Formula	Space group	Theory	Modulus of elasticity in shear [GPa]	Young's modulus E [GPa]
PrCoSi	P4/nmm	r2SCAN	39	97
NiCu2SiO5	C2/m	r2SCAN+U	52	137
Cd3Mg2TeS4	Cm	r2SCAN	18	48
Al2Mn3Ge	Pmmm	r2SCAN	75	177
Ti5In4Al	P4/mmm	r2SCAN	61	153
RhZn7	Fm-3m	r2SCAN	45	121
Ga3Fe3Ge2	P-1	r2SCAN	46	119
olivine Mn2GeS4	-	r2SCAN	30	77
Hf4TiN5	R-3m	r2SCAN	170	424
SnAl2Te	I-42d	r2SCAN+rVV10	26	66
indium bismuthide (InBi)	Fm-3m	r2SCAN+rVV10	11	30
Sn3SbTe2	Pnma	r2SCAN+rVV10	25	64
SrNi2(AsO4)2	R-3	r2SCAN+U	46	113
Pd2Th3Ge4	C2/m	r2SCAN	55	144
TaWO5	C2/c	r2SCAN+U	106	275
Fe12As5	R32	r2SCAN	45	120